First-principles data

Crystal, Symmetry, Case, Theory, Distance between O and its 3 nearest Ga neighbours [Å], Spring constant along the O–Ga axis for each of the 3 nearest Ga atoms [eV/Å²], Nearest-neighbor O–Zn distance [Å], Bond-stretching force constant k between O and its nearest Zn neighbor [eV/Å²]
ZnInGaO4, R3m, "ordered model, (3 Ga + 1 Zn)-coordinated O site", DFT-r2SCAN, 1.92, 7.7, 2.52, -0.7